compound  case  theory  remark  result
Al(C2H5)3/Al-terminated Al3Ti(110) with an I precoverage of 6.4 nm⁻²  surface cell area 1.4 nm²  RPBE//rev-vdW-DF2  the same calculation in rev-vdW-DF2 missed its lab check on clean surfaces  ΔE_ads (negative for stable adsorption) 0.27 eV
SiMe3F adsorbed on hydroxylated monoclinic HfO2(-111), with 2.3 terminal OH and 2.3 bridging OH per nm²  associative (non-dissociative) adsorption at 0.76 nm⁻²  HSE06-D3//r²SCAN+rVV10  not checked against measurements; at best metastable, as a reacted form is lower in r2SCAN+rVV10  binding energy to the surface (negative if bound) -1.10 eV
Ru(EtCp)2 adsorbed on Al-terminated RuAl(100) precovered with 14.9 Al per nm²  surface cell area 1.61 nm²  r²SCAN+rVV10//rev-vdW-DF2  the same calculation in rev-vdW-DF2 missed its lab check on clean surfaces; the layer is metastable  ΔE_ads (negative for stable adsorption) -0.95 eV; ΔE_ads relative to the clean surface (positive = weaker adsorption) -0.16 eV
SiI3CH3/Cu(111)  -  RPBE//rev-vdW-DF2  the same calculation in rev-vdW-DF2 missed its lab check  ΔE_ads (negative for stable adsorption) 0.64 eV; formation energy relative to CH4(g), SiH4(g), HI(g) and H2(g) -0.95 eV
CH3N(CH3)CH2CHCH2 adsorbed on the Al-terminated θ-CuAl2(001) surface  -  RPBE//rev-vdW-DF2  the same calculation in rev-vdW-DF2 missed its lab check  ΔE_ads (negative for stable adsorption) -0.76 eV; E_form (ref. CH4(g), NH3(g), H2(g)) 5.41 eV
W(110) with adsorbed SiCl2 and no other surface species or termination layer  associative (non-dissociative) adsorption at 0.88 nm⁻²  r²SCAN+rVV10  this method missed its lab check; at best metastable, as a reacted form is lower in r2SCAN+rVV10  binding energy to the surface (negative if bound) -3.57 eV
NH2 adsorbed on Cl-terminated Si(100)-(2×1) with one Cl per dimer atom  associative (non-dissociative) adsorption at 0.85 nm⁻²  ωB97M-V//r²SCAN+rVV10  not checked against measurements; at best metastable, as a reacted form is lower in r2SCAN+rVV10; a bond of the surface opens  binding energy to the surface (negative if bound) -1.86 eV
TiI4/TiSi(210) adsorption system (Si-terminated surface, crystal axes chosen so that b < c < a)  -  RPBE//rev-vdW-DF2  the same calculation in rev-vdW-DF2 missed its lab check  ΔE_ads (negative for stable adsorption) -1.05 eV; E_f [reference phases: Ti(s), HI(g), H2(g)] -5.42 eV
MeOH adsorbed on α-cristobalite SiO2(101) with 4.9 Si-CH3 per nm²  associative (non-dissociative) adsorption at 0.61 nm⁻²  RPBE-D3//r²SCAN+rVV10  not checked against measurements  binding energy to the surface (negative if bound) -0.37 eV
H2 on H/Rh(111) at an H precoverage of 13.9 atoms/nm²  surface cell area 1.01 nm²  r²SCAN+rVV10//rev-vdW-DF2  the same calculation in rev-vdW-DF2 missed its lab check on clean surfaces; the slab's lower magnetic state isn't used  ΔE_ads (negative for stable adsorption) -0.38 eV
NO adsorbed on Ru(0001) precovered with 1.3 PhEt per nm²  1.59 nm² cell, PhEt: ethylbenzene  optB88-vdW//rev-vdW-DF2  the same calculation in rev-vdW-DF2 missed its lab check on clean surfaces  ΔE_ads (negative for stable adsorption) -2.88 eV
H2Se on 2×1-reconstructed Si0.5Ge0.5(100) with both atoms of each dimer capped by one H  associative (non-dissociative) adsorption at 0.82 nm⁻²  rev-vdW-DF2//r²SCAN+rVV10  not checked against measurements; one random arrangement of the alloy  binding energy to the surface (negative if bound) -0.21 eV